{"formula": "ZrCl", "case": "neutral Cl vacancy in a sheet, 36-atom cell, Zr-rich", "xc": "DFT (PBEsol)", "energy of formation [eV]": 0.95}
{"formula": "tetragonal CaLa4Zn5 (1 1 0)", "sg": "#123", "case": "10.4 Å thick", "xc": "r2SCAN meta-GGA", "mean distance to the closest neighbouring atom [Å]": 3.119, "film thickness (nucleus to nucleus) [Å]": 8.079, "shortest nearest-neighbor distance [Å]": 3.073}
{"formula": "La4Ga3Sn", "sg": "Pmm2", "case": "Zn substituting for Ga (site 1 of 3), 1 in 12", "xc": "DFT (PBEsol)", "ΔE_sub [eV]": 0.86}
{"formula": "tetragonal TiAu3Zn2", "sg": "#123", "xc": "DFT (PBEsol)", "remark": "without LO-TO splitting", "highest optical phonon frequency at Γ [cm-1]": 220}
{"formula": "hexagonal Y5Ge3", "sg": "#193", "case": "calcium incorporated on the yttrium sublattice (Ca_Y) (8-fold site), site fraction 1/20", "xc": "PET-OMAD-S (machine-learned potential)", "ΔE_sub [eV]": 0.40}
{"formula": "hexagonal Ca3InN3 (0001)", "sg": "#176", "case": "7.5 Å thick", "xc": "r2SCAN meta-GGA", "E_vac − E_CBM [eV]": 2.87}
{"formula": "tetragonal Y2CoZn (1 1 0)", "sg": "#123", "case": "7.2 Å thick", "xc": "DFT (PBEsol)", "surface formation energy [J/m^2]": 1.25}
{"formula": "monoclinic Nb4IrPd3Si4", "sg": "#6", "case": "gallium incorporated on the silicon sublattice (Ga_Si) (site 4 of 4), site fraction 1/8", "xc": "DFT (PBEsol)", "ΔE_sub [eV]": 0.98}
{"formula": "ScHfAu4", "sg": "P4/mmm", "case": "(110) surface, 5.0 Å film", "xc": "HSE06 hybrid DFT", "DOS near EF (about ±0.2 eV) [states/eV per atom]": 0.483}
{"formula": "rhombohedral NaYIn2I6", "sg": "#146", "case": "neutral vacant iodine site (Va_I) (site 1 of 2), periodic cell with 30 atoms", "xc": "DFT (PBEsol)", "cell spin magnetic moment [μ_B]": 1, "max. atomic spin moment ms [μ_B]": 0.153}
{"formula": "orthorhombic MnFeAl2", "sg": "#63", "case": "neutral vacant iron site (Va_Fe), 32-atom cell, chemical potentials of the pure elements", "xc": "MACE-MPA-0 (machine-learned potential)", "remark": "doubtful", "energy of formation [eV]": 1.01}
{"formula": "tetragonal MgCuZn2Se4 (1 0 0)", "sg": "#121", "case": "14.0 Å thick", "xc": "DFT (PBEsol)", "E_vac − EF [eV]": 5.22}
{"formula": "rhombohedral AuCrTe2 (10-10)", "sg": "#166", "case": "4.6 Å thick", "xc": "DFT (PBEsol)", "mean distance to the closest neighbouring atom [Å]": 2.599, "film thickness (nucleus to nucleus) [Å]": 3.985, "shortest nearest-neighbor distance [Å]": 2.559}
{"formula": "Mg3YCu3", "case": "(0001) film, around 9 Å in thickness, indices relative to the ordered structure's axes, outermost Mg exchanged for Li", "xc": "DFT (PBEsol)", "mean distance to the closest neighbouring atom [Å]": 2.569, "z_max − z_min of the atomic positions [Å]": 6.997, "minimum distance d_min from a substitution site to any atom in the rest of the slab [Å]": 2.613}
{"formula": "orthorhombic TiNb2Si6", "sg": "#21", "xc": "r2SCAN meta-GGA", "incompressibility [GPa]": 173}
{"formula": "trigonal Ba2NiF6 (0001)", "sg": "#164", "case": "9.0 Å thick", "xc": "SOGGA", "remark": "doubtful: it includes the strain energy of another functional's geometry", "surface formation energy [J/m^2]": 0.40}
{"formula": "monoclinic Cd5Zn5S8Se2", "sg": "#8", "xc": "r2SCAN meta-GGA", "length of lattice vector a [Å]": 28.94, "unit-cell edge length b [Å]": 3.988, "unit-cell parameter c [Å]": 8.033}
{"formula": "monoclinic YMoN3", "sg": "#11", "xc": "HSE06 hybrid DFT", "enthalpy of formation [eV atom⁻¹]": -0.95}
{"formula": "tetragonal Co3CuAl4 (1 1 0)", "sg": "#123", "case": "10.0 Å thick", "xc": "r2SCAN meta-GGA", "E_vac − EF [eV]": 4.89}
{"formula": "trigonal TaMoCN", "sg": "#156", "case": "neutral carbon-on-nitrogen antisite defect (C_N) (next to 6 Ta), 32-atom cell, chemical potentials of the pure elements", "xc": "PET-OMAD-S (machine-learned potential)", "energy of formation [eV]": 1.95}
{"formula": "orthorhombic Zn8SSeTe6", "sg": "#25", "case": "neutral tellurium self-interstitial (Te_i), periodic cell with 32 atoms", "xc": "r2SCAN meta-GGA", "maximum host-atom displacement [Å]": 1.350}
{"formula": "tetragonal V3Cr (1 1 0)", "sg": "#123", "case": "8.2 Å thick", "xc": "DFT (PBEsol)", "DOS near EF (about ±0.2 eV) [states/eV per atom]": 1.248}
{"formula": "orthorhombic BiInS3 (0 0 1)", "sg": "#62", "case": "6.5 Å thick", "xc": "HSE06 hybrid DFT", "ionization energy [eV]": 6.47}
{"formula": "tetragonal Bi2O2ClBr", "sg": "#99", "case": "hafnium incorporated on the bismuth sublattice (Hf_Bi) (site 2 of 2), site fraction 1/8", "xc": "AM05", "remark": "doubtful", "cell spin magnetic moment [μ_B]": 0.333, "max. atomic spin moment ms [μ_B]": 0.015}
{"formula": "tetragonal AgCuTl2Cl6", "sg": "#139", "case": "lead incorporated on the thallium sublattice (Pb_Tl), site fraction 1/8", "xc": "HSE06 hybrid DFT", "remark": "doubtful: it includes the strain energy of another functional's geometry", "ΔE_sub [eV]": -0.87}
{"formula": "trigonal UBi2O6 (11-20)", "sg": "#164", "case": "3.9 Å thick", "xc": "HISS", "ionization energy [eV]": 7.39}
{"formula": "YAuO2", "sg": "R-3m", "case": "(11-20) surface, 12.4 Å film", "xc": "DFT (PBEsol)", "E_vac − E_CBM [eV]": 2.00}
{"formula": "rhombohedral Sc2Rh3Sn2", "sg": "#160", "case": "bismuth incorporated on the tin sublattice (Bi_Sn) (11-fold site), site fraction 1/8", "xc": "r2SCAN+SOC", "DOS near EF (about ±0.4 eV) [states/eV per atom]": 0.330}
{"formula": "In2Ga3P4As", "sg": "Cm", "case": "neutral In vacancy (next to 4 P), 30-atom cell, from the pure elements", "xc": "r2SCAN meta-GGA", "energy of formation [eV]": 4.36}
{"formula": "orthorhombic Li12BiSb3", "sg": "#44", "xc": "DFT (PBEsol)", "enthalpy of formation [eV atom⁻¹]": -0.62}
{"formula": "Pb4AtI7", "sg": "Cm", "xc": "HSE06 hybrid DFT", "remark": "doubtful: it includes the strain energy of another functional's geometry", "mixing enthalpy with respect to P63mc PbAt2 and P63mc PbI2 [meV per atom]": 0.143}
{"formula": "CaLaSi2", "case": "(001) film, around 13 Å in thickness, indices relative to the ordered structure's axes, outermost Si exchanged for Ge", "xc": "DFT (PBEsol)", "DOS near EF (about ±0.2 eV) [states/eV per atom]": 0.487}